Task: estimate the GGA-PBEsol result for a (11-20) slab of Cu2CeLiP2 (about 8 Å thick, with lutetium in place of the outermost cerium).
Answer: net magnetic moment μ 0.07 Bohr magnetons per atom

Task: estimate the HSE06 hybrid DFT result for the neutral Ge vacancy (Vac_Ge) (next to 2 Ge and 8 Mo) in monoclinic Mo4VGe3 in C2/c, #15 (32 atoms/cell).
Answer: mean density of states in a window of roughly ±0.4 eV centred on EF 0.512 states/eV per atom

Task: estimate the WC result for a Cl dopant on a C site (ClC) in anti-CdI2-type tantalum hemicarbide (25% Cl-doped).
Answer: mean density of states in a window of roughly ±0.4 eV centred on EF 0.472 states/eV per atom

Q: What does HSE06 hybrid DFT give for trigonal In3Ir2 in P-3m1, #164 (remark: doubtful: it includes the strain energy of another functional's geometry)?
A: The formation energy per atom is -0.25 eV/atom.

Task: estimate the r2SCAN meta-GGA result for Hg substituting for Zn (next to 12 Zn) in VZn7 in Fm-3m (1 in 28) (remark: doubtful).
Answer: lattice parameter a 7.747 angstrom, average distance from the dopant site to its 12 nearest neighbors 2.802 angstrom and relative change in mean atomic volume 4.282 %

Task: estimate the HSE06 hybrid DFT result for cubic GaRhRuZr in F-43m, #216 (remark: doubtful: it includes the strain energy of another functional's geometry).
Answer: formation energy per atom -1.03 eV/atom

Q: What does HISS give for a (101)-oriented tetragonal In2MgPo4 surface in I-42m, #121 (11.4-Å-thick slab)?
A: The ionization potential is 5.55 eV.

Task: estimate the HSE06 hybrid DFT result for a (11-20)-oriented rhombohedral ZnCuPt2 surface in R-3m, #166 (8.3-Å-thick slab).
Answer: calculated bandgap energy 0.00 eV